DFT results

Within r2SCAN+rVV10, BaPt2 (P6/mmm) is found to have a total magnetic moment per atom of 0.00 Bohr magnetons per atom. ZnB₄O₇ (Cmcm) was studied in r2SCAN+rVV10, where its total magnetic moment per atom equals 0.00 Bohr magnetons per atom. CsCl-type MgAg was studied in r²SCAN, where its total magnetic moment per atom equals 0.00 Bohr magnetons per atom. Na₂SrMgV₂O₈ (P3̄m1) was studied in r²SCAN, where its total magnetic moment per atom equals 0.00 Bohr magnetons per atom. Within r²SCAN, Na₃AsS₄ (R3c) is found to have a total magnetic moment per atom of 0.00 Bohr magnetons per atom. Within r2SCAN+D4, LaTeBr (Pmmn) is found to have a total magnetic moment per atom of 0.00 Bohr magnetons per atom. Bi₂Zn₅Si₄F₃₆ (P3̄) was studied in HSE06+D3, where its total magnetic moment per atom equals 0.00 Bohr magnetons per atom. Cs₂PtI₄ (P4/mmm) was studied in r2SCAN+rVV10, where its total magnetic moment per atom equals 0.00 Bohr magnetons per atom. Within r²SCAN, K₂BiF₅ (Cmcm) is found to have a total magnetic moment per atom of 0.00 Bohr magnetons per atom. Within r²SCAN, Pr₂Co₂B₂Cl (P4̄m2) (remark: 4f moments left out) is found to have a total magnetic moment per atom of 0.00 Bohr magnetons per atom. Sr2FeH6 (Fm-3m) was studied in r²SCAN, where its total magnetic moment per atom equals 0.00 Bohr magnetons per atom. ThOsGe₂ (Immm) was studied in r²SCAN, where its total magnetic moment per atom equals 0.00 Bohr magnetons per atom.